## Pt5 Ti1, (100) slab, about 10 Å thick
HSE06 results
computed band gap: 0.00 eV